cementite-type Cr3C(001) surface, 11.2-Å-thick slab by r²SCAN -> workfunction 4.56 eV
GaMn2V(110) surface (space group No. 225), 8.1-Å-thick slab by PBEsol (remark: doubtful) -> workfunction 4.82 eV
K2HgSeTe (space group P21/m), (010) surface, 9.1 Å film by HISS+SOC -> ionization potential (IP) 5.21 eV
Al2Cu2Ag (space group No. 127) by PBEsol -> near-Fermi-level density of states (DOS, window half-width ≈ 0.2 eV) 0.261 states/eV per atom
InTeH (space group No. 1) by r²SCAN+D3(BJ) -> unit-cell parameter a 4.329 Å, b-axis lattice constant 4.331 Å, unit-cell edge length c 11.02 Å
TiMo2RuN4 (space group P-3m1), (11-20) surface, 7.1 Å film by PET-MAD-S 1.6 (machine-learned potential) -> E_surf 2.38 J m⁻²
Ac4O4Br3Cl (space group No. 107) by PBEsol -> aggregate compressional wave velocity V_P 3.695 km s⁻¹, polycrystalline shear wave velocity 2.047 km s⁻¹, Debye temperature derived from elastic moduli 242.0 K
Na2ZrCl6 (space group R-3), sheet, 4 layers by rVV10 (remark: doubtful) -> electron band mass 2.44 m0
Li16Au3Cu (space group No. 87) by HSEsol+SOC (remark: doubtful: it includes the strain energy of another functional's geometry) -> mixing energy relative to AuLi4 and CuLi4 in the I4/m structure -0.077 meV per atom
Co2Fe5(10-11) surface (space group No. 166), 10.1-Å-thick slab by PBEsol -> workfunction 4.25 eV
Mg2CdZn3Te6 (space group P1) by vdW-DF3-opt1 -> calculated widest gap in the density of states around E_F 1.266 eV, calculated gap between the highest occupied and lowest unoccupied levels 1.266 eV
ZnFeTa4(101) surface (space group No. 124), 5.8-Å-thick slab by HSE12 -> calculated E_gap 0.00 eV
Pt5Cu (space group Cmmm), (010) surface, 17.4 Å film by r²SCAN -> near-Fermi-level density of states (DOS, window half-width ≈ 0.2 eV) 1.028 states/eV per atom
TlRuOCl4, Vac(Ru)^{×} in a sheet, 28-atom supercell, elemental reference states by PBEsol (remark: doubtful: the cell isn't fully relaxed) -> formation enthalpy 5.09 eV
Rh3HfGe2(10-10) surface (space group No. 194), 7.3-Å-thick slab by HSE06 -> near-Fermi-level density of states (DOS, window half-width ≈ 0.2 eV) 0.391 states/eV per atom
TaSi2 (space group No. 151), Mo(Si), site fraction 1/18 by HSE06 -> substitution energy 2.48 eV
Sn2VSe6 (space group No. 148), free-standing 2D crystal, 1 ML by TM (remark: not the ground state; doubtful) -> workfunction 5.79 eV
CrUO4 (space group No. 14) by PBEsol -> formation energy from the elements -2.61 eV per atom
CdMgSSe(100) surface (space group No. 31), 10.4-Å-thick slab by PBEsol -> E_surf 0.43 J m⁻²
SrGe2 (space group Pnma), La substituting for Sr (9-fold site), 1 in 8 by HSE06 (remark: doubtful: it includes the strain energy of another functional's geometry) -> substitution energy -0.23 eV
Al3Ga3P5As (space group No. 3), Zn(Al) (next to 1 As and 3 P), site fraction 1/6 by r²SCAN+rVV10 -> substitution energy 1.52 eV
AuPd2Ca3, film, in (110) orientation,, thickness of about 7 Å, with substitution of the outermost Au by Ag by HSE06 -> near-Fermi-level density of states (DOS, window half-width ≈ 0.2 eV) 0.282 states/eV per atom
Hg2SiTe4(101) surface (space group No. 121), 5.6-Å-thick slab by r²SCAN -> ionization potential (IP) 5.49 eV
Y5Au2Sb (space group I4/mcm), neutral Sb vacancy, 32-atom cell, from the pure elements by r²SCAN+D3(BJ) -> formation enthalpy 4.35 eV